Q: What does r2SCAN give for Cu2HPSe4 (P1)?
A: The electron effective mass m* is 0.39 m0.

Q: What does r2SCAN give for Zn3SnHg2S6 (P1)?
A: The electron effective mass m* is 0.35 m0.

Task: estimate the HSE06 result for CaZnSeTe (R3m).
Answer: electron effective mass m* 0.16 m0

Q: What does PBEsol give for the rubidium lead bromide RbPbBr3 (Pnma) (keeping the CsPbBr3 lattice)?
A: The electron effective mass m* is 0.59 m0.

Q: What does r2SCAN+D3(BJ)-ATM give for C10H10Cl4N2Zn (P21/c)?
A: The electron effective mass m* is 4.40 m0.

Task: estimate the BEEF-vdW result for C5As4 (R3c).
Answer: electron effective mass m* 1.81 m0

Q: What does r2SCAN give for Pb2Hg2SeTe3 (P-4m2) (remark: doubtful: two programs disagree under PBEsol)?
A: The electron effective mass m* is 0.36 m0.

Q: What does r2SCAN+D3(BJ) give for the rubidium fluoride RbF5 (I41/amd)?
A: The electron effective mass m* is 0.49 m0.